When B2 PdAl (space group Pm-3m) (+0.8% biaxial strain in the (001) plane) is calculated with optB88-vdW (remark: doubtful: the k-mesh, or the interpolation on it, may be too coarse), the E_strain is 0.168 meV per atom and the direction-averaged in-plane stress σip (positive for tension) is 0.600 GPa.
When FeCo2Sn (space group P4/mmm) (biaxially strained by +0.8% in the (001) plane) is calculated with optPBE-vdW, the DOS within ~0.2 eV of EF is 0.733 states/eV per atom, the mean magnitude of the group velocity on the Fermi surface is 2.793 10⁵ m/s, the spin polarization P close to the Fermi level is -43.73 %, the maximum atom-resolved spin moment is 2.856 μB, the E_strain is 0.514 meV per atom and the direction-averaged in-plane stress σip (positive for tension) is 1.053 GPa.
We ran optB88-vdW on WB2 (space group R-3m) (remark: doubtful: it includes the strain energy of another functional's geometry) and found that its enthalpy of formation is -0.3 eV atom⁻¹.
We ran OFR2 on MnRhPtNi (space group Pmmm) (remark: doubtful: it includes the strain energy of another functional's geometry) and found that its enthalpy of formation is -0.2 eV atom⁻¹.
When Y2AsP (space group P4/mmm) is calculated with SevenNet-0 (machine-learned potential) (remark: without LO-TO splitting), the top zone-centre optical mode is 235 cm-1.
We ran r2SCAN+D3(BJ) on Mo2S2SeTe (space group P3m1) and found that its directional harmonic mean hole mass ⟨1/mh*⟩⁻¹ is 0.990 m0.
We ran rSCAN on ZrPtS4 (space group P2/m) (uniaxially strained by +1% along [001]) and found that its electron effective mass m* is 0.45 m0.
When Rb2LaYO4 (space group P2/m) (on the lattice of K2LaYO4) is calculated with DFT (r2SCAN), the electron effective mass m* is 0.61 m0.
We ran DFT (r2SCAN) on La2YIn3S6 (space group C2/m) (biaxially strained by +2.25% in the (010) plane) (remark: doubtful) and found that its electron effective mass m* is 1.84 m0.
We ran EAM (force field) on PdPt6 (space group C2/m) (remark: without LO-TO splitting) and found that its top zone-centre optical mode is 183 cm-1.
We ran PET-OMAD-S (machine-learned potential) on Cs2ScI5 (space group P4/mmm) and found that its Voigt–Reuss–Hill shear modulus is 3.86 GPa, its modulus of elasticity (Hill average) is 10.15 GPa, its stiffness matrix element C11 is 18.37 GPa, its stiffness matrix element C12 is 1.28 GPa, its stiffness matrix element C13 is 3.34 GPa and its stiffness matrix element C33 is 33.71 GPa.
We ran r2SCANh on Rb4ZnCdGeSn (space group Cm) (cell parameters taken from Rb4ZnCdPbSn) and found that its theoretical minimum direct band gap is 0.972 eV.
We ran PET-MAD-S 1.6 (machine-learned potential) on SnSb2Se2Te2 (space group Imm2) and found that its enthalpy of formation is -0.1 eV atom⁻¹.
We ran hybrid DFT (HSE06) on Ag3InSe2 (space group R32) (cell parameters taken from Ag3AuSe2) and found that its DOS within ~0.2 eV of EF is 0.451 states/eV per atom.
We ran hybrid DFT (HSE06) on Ti2PtNiSi2 (space group R3m) (+2.4% [11-20] uniaxial strain, lateral dimensions fixed) and found that its theoretical minimum direct band gap is 1.739 eV and its median energy of optical transitions is 3.429 eV.
When TiVSn2S8 (space group P2/m) (biaxially strained by +2% in the (001) plane) is calculated with MS-PBEl, the maximum atom-resolved spin moment is 1.074 μB.